hybrid DFT (HSE06) predicts that the V(Sb)–Ga(Sb) complex in GaSb (charge-state-specific ground-state geometry) (remark: a charge isn't stable at this strain; not checked against measurements) has a ΔEf at -2% biaxial strain in the (001) plane, lowest-energy defect orientation, q = 0 of -360 meV, a ΔEf at +2% biaxial strain in the (001) plane, lowest-energy defect orientation, q = 0 of 2 meV, a change in defect formation energy at -1% strain under uniaxial stress along [110] for charge state 0, most favorable orientation of -153 meV and a change in defect formation energy at +1% strain under uniaxial stress along [110] for charge state 0, most favorable orientation of -21 meV.